First-principles data

crystal & space group & functional & static dielectric constant & measured \\
\hline
c-BP & - & DFT-r2SCAN & 8.8 & static permittivity 11 (zincblende, 300 K) \\
Si-I & - & B3LYP & 10.9 & static permittivity 11.8 (pure) \\
monoclinic WNiO$_{4}$ & P2/c, No. 13 & revPBE & 20.8 & static permittivity 13.3 (wolframite, ceramic, microwave frequency) \\
ErFeO3 & Pnma & PBE0 & 25.7 & - \\